crystal  case  functional  remark  thermodynamic charge-state transition energy (+2/+1) measured from the valence band top of amorphous In$_2$O$_3$ [eV]  thermodynamic charge-state transition energy (+1/0) measured from the valence band top of amorphous In$_2$O$_3$ [eV]  thermodynamic charge-state transition energy (0/-1) measured from the valence band top of amorphous In$_2$O$_3$ [eV]  thermodynamic charge-state transition energy (-1/-2) measured from the valence band top of amorphous In$_2$O$_3$ [eV]
extra O atom at an interstitial site near the amorphous HfO$_2$/amorphous In$_2$O$_3$ interface  6.9 Å from interface 1 in a-In$_2$O$_3$, bonded to 2 O for q = +2 and to 4 In for q = -2  TASK  one site in one model; a metastable level in HSE06; the glass itself may hold the carrier; its depth differs with its charge; the same calculation in HSE06 missed its lab check  0.44  0.89  1.03  0.49